loss of F⁻ from CoF(CO) on gas-phase electron attachment to leave neutral Co(CO) by r2SCAN-D4//ωB97X-D3(BJ) (remark: not checked against measurements) => thermochemical threshold energy at 0 K 2.29 eV
OH⁻ formation from SiH2(OH)2 by gas-phase DEA with loss of neutral SiH2(OH) by ωB97M-V//ωB97X-D3(BJ) (remark: not checked against measurements) => thermochemical threshold energy at 0 K 3.92 eV
dissociative electron capture by gaseous WF3 to give WF2⁻ and atomic fluorine by ωB97M-V//ωB97X-D3(BJ) (remark: not checked against measurements; a ground state's spin is unsure) => thermochemical threshold energy at 0 K 4.16 eV
the gas-phase dissociative electron attachment e⁻ + GaH(NMe2)2 → Ga(NMe2)2⁻ + H by r2SCAN-D4//ωB97X-D3(BJ) (remark: not checked against measurements) => thermochemical threshold energy at 0 K 1.77 eV
electron-induced loss of a singly charged hydrogen cation from gas-phase H2CN leaving neutral HCN and 2 free electrons, parent molecule: methaniminyl radical by PBE0-D3(BJ)//ωB97X-D3(BJ) (remark: not checked against measurements) => thermochemical threshold energy at 0 K 14.95 eV
the gas-phase ion-pair formation e⁻ + InH3(NMe3) → InH3⁻ + NMe3⁺ + e⁻ by ωB97M-V//ωB97X-D3(BJ) (remark: not checked against measurements) => thermochemical threshold energy at 0 K 8.13 eV
dipolar dissociation (DD) channel e⁻ + MoHF3 → H⁻ + [MoF3]⁺ + e⁻ (gas phase) by ωB97M-V//ωB97X-D3(BJ) (remark: not checked against measurements) => thermochemical threshold energy at 0 K 11.21 eV
process e⁻ + MnBr(CO)2 → MnBr(CO)⁻ + CO (DEA, gas phase) by ωB97M-V//ωB97X-D3(BJ) (remark: not checked against measurements; spin-contaminated) => thermochemical threshold energy at 0 K -0.53 eV
electron-induced loss of a singly charged chlorine cation from gas-phase GeFCl2 leaving neutral GeFCl and 2 free electrons by B2GP-PLYP-D3(BJ)//ωB97X-D3(BJ) (remark: not checked against measurements) => thermochemical threshold energy at 0 K 14.66 eV
gas-phase dissociative ionization e⁻ + CoCl2(NCMe) → CoCl2 + MeCN⁺ + 2 e⁻, NCMe: acetonitrile by PBE0-D3(BJ)//ωB97X-D3(BJ) (remark: not checked against measurements) => thermochemical threshold energy at 0 K 12.70 eV
gas-phase ion-pair formation e⁻ + Mo(NtBu)(NMe2)2 → Mo(NMe2)2⁻ + NtBu⁺ (rearranged) + e⁻ by ωB97M-V//ωB97X-D3(BJ) (remark: not checked against measurements; the double hybrid and the other functionals disagree; a ground state's spin is unsure) => thermochemical threshold energy at 0 K 10.02 eV
dipolar dissociation (DD) channel e⁻ + GeH(SiH3) → [SiH3]⁻ + [GeH]⁺ + e⁻ (gas phase) by r2SCAN-D4//ωB97X-D3(BJ) (remark: not checked against measurements) => thermochemical threshold energy at 0 K 9.04 eV
gas-phase dissociative electron attachment e⁻ + Zr(vinyl)(OMe)3 → Zr(OMe)3 + C2H3⁻ by PBE0-D3(BJ)//ωB97X-D3(BJ) (remark: not checked against measurements) => thermochemical threshold energy at 0 K 2.80 eV
gas-phase dissociative electron attachment e⁻ + Ni(CO)2(PMe3) → Ni(CO)2⁻ + PMe3 by PBE0-D3(BJ)//ωB97X-D3(BJ) (remark: not checked against measurements; the double hybrid and the other functionals disagree) => thermochemical threshold energy at 0 K 0.93 eV
the gas-phase dissociative ionization e⁻ + AlF3(OMe2) → AlF3⁺ + Me2O + 2 e⁻ by ωB97M-V//ωB97X-D3(BJ) (remark: not checked against measurements; unsure, as CCSD(T) disagrees) => thermochemical threshold energy at 0 K 15.68 eV
gas-phase dissociative ionization e⁻ + TiCl(OMe)3 → TiCl(OMe)2 + OCH3⁺ (rearranged) + 2 e⁻ by r2SCAN-D4//ωB97X-D3(BJ) (remark: not checked against measurements) => thermochemical threshold energy at 0 K 11.53 eV
the gas-phase dissociative electron attachment e⁻ + P(SH) → P + SH⁻ by r2SCAN-D4//ωB97X-D3(BJ) (remark: not checked against measurements; a ground state's spin is unsure) => thermochemical threshold energy at 0 K 0.64 eV
the gas-phase dissociative ionization e⁻ + MoO2FCl → MoO2F⁺ + Cl + 2 e⁻ by B2GP-PLYP-D3(BJ)//ωB97X-D3(BJ) (remark: not checked against measurements) => thermochemical threshold energy at 0 K 13.69 eV
gas-phase dissociative ionization e⁻ + BCl2(Me-amd) → BCl(Me-amd) + Cl⁺ + 2 e⁻, Me-amd: N,N'-dimethylacetamidinato by B2GP-PLYP-D3(BJ)//ωB97X-D3(BJ) (remark: not checked against measurements) => thermochemical threshold energy at 0 K 17.31 eV
gas-phase dissociative electron attachment e⁻ + Me2SO2 → CH3SO2CH2 + H⁻, parent molecule: dimethyl sulfone by PBE0-D3(BJ)//ωB97X-D3(BJ) (remark: not checked against measurements) => thermochemical threshold energy at 0 K 3.71 eV
gas-phase dissociative electron attachment e⁻ + Sc(vinyl)Cl2 → ScCl2⁻ + C2H3 by B2GP-PLYP-D3(BJ)//ωB97X-D3(BJ) (remark: not checked against measurements) => thermochemical threshold energy at 0 K 2.07 eV
the gas-phase dissociative ionization e⁻ + GaH2F → GaH2⁺ + F + 2 e⁻ by CCSD(T)//ωB97X-D3(BJ) (remark: not checked against measurements) => thermochemical threshold energy at 0 K 12.74 eV
loss of O⁻ from RuOBr3 on gas-phase electron attachment to leave neutral RuBr3 by B2GP-PLYP-D3(BJ)//ωB97X-D3(BJ) (remark: not checked against measurements) => thermochemical threshold energy at 0 K 3.37 eV
gas-phase dissociative ionization e⁻ + AlMe3(thf) → AlMe2(thf) + CH3⁺ + 2 e⁻, thf: tetrahydrofuran by PBE0-D3(BJ)//ωB97X-D3(BJ) (remark: not checked against measurements) => thermochemical threshold energy at 0 K 13.51 eV
dissociative electron capture by gaseous SiH(NSi2H6) to give Si(NSi2H6)⁻ and atomic hydrogen by r2SCAN-D4//ωB97X-D3(BJ) (remark: not checked against measurements) => thermochemical threshold energy at 0 K 1.97 eV
the gas-phase dissociative electron attachment e⁻ + TaF2(NH2) → TaF(NH2) + F⁻ by ωB97M-V//ωB97X-D3(BJ) (remark: not checked against measurements; a ground state's spin is unsure) => thermochemical threshold energy at 0 K 3.19 eV
the gas-phase ion-pair formation e⁻ + SeHF → SeH⁺ + F⁻ + e⁻ by PBE0-D3(BJ)//ωB97X-D3(BJ) (remark: not checked against measurements) => thermochemical threshold energy at 0 K 9.76 eV
the gas-phase dissociative ionization e⁻ + BF(NH2) → B(NH2) + F⁺ + 2 e⁻ by CCSD(T)//ωB97X-D3(BJ) (remark: not checked against measurements) => thermochemical threshold energy at 0 K 22.79 eV
gas-phase dissociative electron attachment e⁻ + 1,4-C6H4(NH2)2 → C6H6N⁻ (SMILES Nc1cc[c]cc1) + NH2, parent molecule: 1,4-diaminobenzene by ωB97M-V//ωB97X-D3(BJ) (remark: not checked against measurements) => thermochemical threshold energy at 0 K 3.43 eV
dipolar dissociation (DD) channel e⁻ + TeO2F → F⁻ + [TeO2]⁺ + e⁻ (gas phase) by r2SCAN-D4//ωB97X-D3(BJ) (remark: not checked against measurements) => thermochemical threshold energy at 0 K 9.98 eV
dipolar dissociation (DD) channel e⁻ + Ni(CO)2(PF3) → [PF3]⁻ + [Ni(CO)2]⁺ + e⁻ (gas phase) by r2SCAN-D4//ωB97X-D3(BJ) (remark: not checked against measurements; the double hybrid and the other functionals disagree) => thermochemical threshold energy at 0 K 9.97 eV
dipolar dissociation (DD) channel e⁻ + GaF2(NH2) → F⁻ + [GaF(NH2)]⁺ + e⁻ (gas phase) by CCSD(T)//ωB97X-D3(BJ) (remark: not checked against measurements) => thermochemical threshold energy at 0 K 10.04 eV